Simulation summary

CsRb2At3 (P-3m1, No. 164); LDA (VWN); directional harmonic mean hole mass ⟨1/mh*⟩⁻¹: 0.924 mₑ
La2Y2O4TeSe (Amm2, No. 38); PBEsol; directional harmonic mean hole mass ⟨1/mh*⟩⁻¹: 0.536 mₑ; shear modulus (VRH average): 27.07 GPa; aggregate Young's modulus Y (VRH): 73.02 GPa; maximum zone-centre phonon frequency ω_max of the modelled cell: 572.5 1/cm; formation energy referenced to the I4mm phases of LaYO2Te and LaYO2Se: 6.612 meV/atom; Voigt-Reuss-Hill Poisson ratio ν_VRH: 0.348